* AlIn₃N₄ (P4̄3m): PBEsol density 6.305 g/cm3, nearest-neighbor distance averaged over all atoms 2.007 angstrom, lattice parameter along the a axis 4.829 angstrom, mean bond length at the Al site for 4-fold coordination 1.919 angstrom, mean bond length at the In site for 4-fold coordination 2.154 angstrom
* Zn₂Cd₂S₃Se (Cm): PET-OMAD-S (machine-learned potential) compression modulus 63 GPa
* Cd (I4/mmm), (001) surface, 7.2 Å film: PET-OMAD-S (machine-learned potential) surface energy σ 0.86 J/m2 [experiment: Cd (phase not stated): mean surface energy 0.67 J/m² (573 K)]
* K₂BrCl (P4/mmm), neutral chlorine vacancy (V_Cl), 32-atom cell: PW91 total magnetic moment per cell 0.963 μB, largest local spin magnetic moment μ_spin 0.010 μB
* IrCu₃Al₅(010) (Imm2), 6.5 Å film: PBE (remark: doubtful: it includes the strain energy of another functional's geometry) surface energy σ 1.15 J/m2
* TaW₂MoS₈ (Pmm2), chlorine substitutional on sulfur (Cl_S) (next to 2 Ta and 1 W), 1 in 16: r²SCAN+D3(BJ) density of states within about 0.4 eV of the Fermi energy 0.124 states/eV per atom
* NbWMo, slab model of the (010) surface, about 9 Å thick (on the ordered crystal's own axes): PBEsol+SOC work function 4.62 eV
* In₂SeS (R3m), free-standing 2D crystal, 2 layers: HSE06@PBE (remark: doubtful) CBM depth below vacuum 4.65 eV
* TiNbGeSi3 (C222): PBEsol lattice parameter along the a axis 4.820 angstrom, b-axis length 8.654 angstrom, cell parameter along the c axis 8.332 angstrom, density 5.689 g/cm3, nearest-neighbor distance averaged over all atoms 2.558 angstrom, mean bond length at the Nb site for 10-fold coordination 2.705 angstrom
* Zr₂AlRu₃ (P3̄m1): AM05 density of states within about 0.4 eV of the Fermi energy 0.380 states/eV per atom
* TaPtSe4 (P-3m1), neutral Se-on-Pt antisite, 24-atom cell, from the pure elements: rev-vdW-DF2 E_f 1.41 eV
* NaBiTe2 (R-3m), (11-20) surface, 6.8 Å film: HSE06@PBE CBM depth below vacuum 3.94 eV
* NiAs2 (Fm-3m): PW91 density of states within about 0.2 eV of the Fermi energy 0.292 states/eV per atom
* Sn₂F₃I (Cmcm): HSE06@PBE calculated direct band gap 3.179 eV
* FeSi-type osmium monosilicide, neutral silicon-on-osmium antisite defect (Si_Os), 32-atom cell, Os-rich: PBEsol (remark: doubtful: it includes the strain energy of another functional's geometry) E_f 2.89 eV
* tetragonal zirconium oxide(100), 5.4 Å film: PBE calculated direct band gap 2.652 eV [experiment: ZrO2 (tetragonal, P42/nmc): smallest direct gap 5.87 eV (film, nanostructure, 5 nm layers in Al2O3 nanolaminate, Al2O3 absorption subtracted, optical transmission and reflection)]
* Tl₃NSe₂S (Cm): LDA (remark: doubtful: it relaxed to a cell whose proportions differ from the given one's by over 8%) mixing energy relative to Tl₃NSe₃ and Tl₃NS₃ in the R3m structure -6.511 meV/atom
* TiPtSi₂(100) (Pmn2₁), 7.1 Å film: WC density of states within about 0.2 eV of the Fermi energy 0.618 states/eV per atom
* Ru₄Ge₃Si (R3), neutral silicon vacancy (V_Si), 32-atom cell: PBEsol mean radial shift ⟨Δr⟩ of the defect's first neighbours (negative if inward) 0.031 angstrom, largest atomic shift in the host crystal 0.121 angstrom
* TaWS₂Se₂ (P3m1), vanadium substitutional on tantalum, 1 in 4: PBE+D3(BJ) lattice parameter along the a axis 3.273 angstrom, cell parameter along the c axis 12.36 angstrom, mean dopant–neighbour distance over the 6 closest atoms 2.452 angstrom, change in average atomic volume -1.245 %
* Hf₂GeSiO₈ (C2), zirconium substitutional on hafnium (Zr_Hf) (site 2 of 2), 1 in 4: BLYP calculated width of the largest electronic gap close to EF 4.310 eV, calculated energy of the lowest unoccupied state relative to the highest occupied state 4.310 eV
* ScInO3 (R3c), (11-20) surface, 5.4 Å film: HSE03 calculated E_gap 3.16 eV
* TiTaSi₂(112̄0) (P6̄m2), 8.7 Å film: MS2 work function 3.56 eV
* SnGeSb₄Te₈, lead substitutional on antimony (Pb_Sb) (site 3 of 4) in a sheet, 12.5% Pb: PBEsol (remark: doubtful) work function 4.65 eV